[HSE06-D3(BJ)//r2SCAN+rVV10 with a ωB97M-V cluster correction] otherwise H-covered Si(001)-2×1 with rebonded SB steps, reaction Ge2H6(g) → GeH3* + GeH3* (dissociative adsorption) at the two atoms of the upper terrace's last dimer (bare Si and bare Si), 4.73 nm² cell (remark: r2SCAN+rVV10 missed its lab check on barriers; other bonds change too; the product isn't quite the equation's): reverse barrier = 1.67 eV
[ωB97M-V//r2SCAN+rVV10] Si0.5Ge0.5(100)-2×1 capped with one H per dimer atom, etch step (*Ge)2SiF2 + HF(g) + H2O(g) → (*Ge)SiF3 + *GeH + H2O(g) (HF breaking the Si-Ge back bond, with H2O as the proton's relay; once the site has reacted with 1 HF), bonded neighbors of one Si in the initial state: F (1.60 Å), F (1.60 Å), Ge (2.37 Å), Ge (2.37 Å), lateral cell area 1.22 nm² (remark: r2SCAN+rVV10 missed its lab check on barriers; a higher saddle may lie on the way; one random arrangement of the alloy; the saddle covers only a later part of the step; the saddle covers only part of the step): reverse barrier (from the adsorbed products) = 1.74 eV
[r2SCAN+rVV10] a Si dangling bond (backed by three C) near the interface of SiO2 on the polar faces of 4H-SiC, 0.8 Å into the 4H-SiC from interface 1, the Si face, (0001), of 4H-SiC against SiO2, total charge 0, reaction: Si• + HCl → Si-Cl + H (remark: one path at one site in one model; the released atom ends up bonded, not free; not checked against measurements): reverse barrier = 2.41 eV
[RPBE//r2SCAN+rVV10] hydroxylated α-quartz SiO2(0001) surface with a geminal silanol density of 9.7 OH/nm², etch step (*O)2SiF2 + HCl(g) → (*O)SiClF2 + *OH (HCl breaking the Si-O back bond), cell area 1.44 nm² (remark: r2SCAN+rVV10 missed its lab check on barriers; a higher saddle may lie on the way; the saddle covers only a later part of the step; the saddle covers only part of the step): reverse barrier = 0.49 eV
[DFT-HSE06] Si3≡Si• dangling bond near the HfSiO4/Si(001) interface, 0.6 Å into the Si from interface 1, the upper (001) face of Si against HfSiO4, total charge 0, reaction: Si• + H2 → Si-H + H (remark: one path at one site in one model; the released atom ends up bonded, not free; the products have a lower arrangement; this method missed its lab check): reverse barrier = 0.07 eV, reaction energy (final less initial state) = 1.00 eV
[DFT-HSE06] N3≡Si• dangling bond near the Si3N4/GaN polar-face interfaces, 5.1 Å into the amorphous Si3N4 from interface 2, the N face, (000-1), of GaN against Si3N4, total charge 0, reaction: Si• + HF → Si-F + H (remark: one path at one site in one model; a higher saddle may be missing; more than one step, with one saddle converged; not checked against measurements): reverse barrier = 0.60 eV
[HISS] regular O atom near the interface of amorphous Al2O3 on β-Ga2O3(-201), 5.0 Å into the amorphous Al2O3 from interface 1, total charge +1, reaction: O-H → H on another O, sought towards the channel's middle (remark: one path at one site in one model; the products have a lower arrangement; not checked against measurements): reverse barrier = 0.63 eV, reaction energy (final less initial state) = 0.36 eV
[r2SCAN+rVV10] a Si dangling bond (backed by three O) near the interface of SiO2 on Si(001), 3.1 Å into the amorphous SiO2 from interface 1, total charge 0, reaction: Si• + H2 → Si-H + H (remark: one path at one site in one model; an end point may not be fully relaxed; the products have a lower arrangement; the same calculation in HSE06 missed its lab check): reverse barrier = 0.11 eV, reaction energy (final less initial state) = 0.34 eV